hexagonal V₂WTa₃C₆ [P6̄]; PET-OMAD-S (machine-learned potential) (remark: doubtful: the cell and its end members may not have kept one structure); excess enthalpy over a mechanical mixture of P6̄ VTaC₂ and P6̄ WTaC₂ -7.574 meV atom⁻¹
hexagonal VW₂Ta₃C₆ [P6̄]; PBE (remark: doubtful: it includes the strain energy of another functional's geometry); excess enthalpy over a mechanical mixture of P6̄ VTaC₂ and P6̄ WTaC₂ 0.476 meV atom⁻¹